{"compound": "InGaZnO4 (amorphous, low density, 5.24 g/cm³)", "system": "Ga atom (bonded to 4 O; 3.27 Å from the defect) at an O vacancy (charge 0; the missing O was bonded to 1 In, 1 Ga and 1 Zn; nearest metals Zn at 1.7 Å, In at 1.7 Å, Ga at 2.8 Å, In at 3.1 Å and Ga at 3.3 Å)", "method": "HSE06 on r2SCAN geometries", "remark": "such values missed their lab check; a learned potential made the glass", "⁷¹Ga C_Q [MHz]": 19.4}